First-principles data

Na3PtAg2Sn3(10-10) surface [P-62m, hexagonal] by PET-MAD, on structures that it relaxed and DFT didn't (remark: on (10−10), next to Ag and Sn) => machine-learned force field (MLFF) energy of side-by-side H2 dissociation products at MLFF-optimized geometries 0.09 eV